Q: What does vdW-DF-cx give for AlV4S8 in F-43m?
A: The total magnetic moment per atom is 0.05 μ_B/atom.

Q: What does HSE06+D3 give for corundum-type Mg4Ta2O9 in P-3c1?
A: The formation energy per atom is -2.98 eV per atom.

Task: estimate the revTPSS result for triclinic CuWO<sub>4</sub>.
Answer: G (polycrystalline average) 51.7 GPa, polycrystalline Young's modulus E 133 GPa, Poisson coefficient ν in the isotropic approximation 0.287, single-crystal elastic constant C11 170 GPa, single-crystal elastic constant C12 103 GPa and single-crystal elastic constant C13 98.8 GPa

Q: What does DFT (r2SCAN) give for spinel CdCr<sub>2</sub>Se<sub>4</sub> in Fd-3m?
A: The G (polycrystalline average) is 28.1 GPa, the polycrystalline Young's modulus E is 74.6 GPa, the Poisson coefficient ν in the isotropic approximation is 0.330, the single-crystal elastic constant C11 is 97.4 GPa, the single-crystal elastic constant C12 is 61.0 GPa and the single-crystal elastic constant C13 is 61.0 GPa.